Computed values

Calculations on Ti2Si2O7 (C2/m) with r2SCAN+U+rVV10 yield a largest atomic moment of 0.73 μB, a magnetisation of 0.00 T and a lead of parallel spins over the best other order of -10 meV per magnetic atom.

Calculations on the (11-21) surface plane of hexagonal C40 titanium disilicide with r2SCAN yield a surface energy of 1.77 J/m2.